DFT results

Q: What does DD-r2SCAN + one-dimensional multiphonon theory with HSE06 coupling give for S_C–N_i in 4H-carborundum (space group P6_3mc) (hexagonal C site, spin moment 1 μB in charge state 0 and 0 μB in charge state -1, metastable in charge state -1) (remark: one charge is never the lowest (negative U); such values missed their lab check badly, and real capture can be far faster)?
A: The electron trapping cross-section at 300 K, direct multiphonon mechanism, trap charge 0 before capture is 4.2e-14 cm².